{"compound": "Zn5S2Te3", "space_group": "R3m", "system": "-1.5% uniaxial strain along [1-100]", "method": "PBEsol", "total energy per atom referenced to zero strain [meV per atom]": 1.236, "axial stress under uniaxial loading (tensile positive) [GPa]": -1.085}
{"compound": "ZnHgS2", "space_group": "R3m", "system": "-1.6% biaxial strain in the (11-20) plane", "method": "PBEsol", "total energy per atom referenced to zero strain [meV per atom]": 3.928, "mean in-plane stress (negative in compression) [GPa]": -1.711}